Computed values

formula, space group, system, functional, result
Zr2N2O, #1, -1.5% uniaxial strain along [001], HSE06@PBE, calculated minimum direct band gap 3.244 eV
GaN (gallium mononitride), -, isolated sheet, HSE06@PBE, calculated minimum direct band gap 3.826 eV
ZnCd2S2Se, #156, -, PBE, conduction-band effective mass 0.11 m_e
GeGa2Te4, #166, +1.6% biaxial strain in the (0001) plane, r2SCAN+rVV10, DOS near EF (about ±0.2 eV) 0.372 states/eV per atom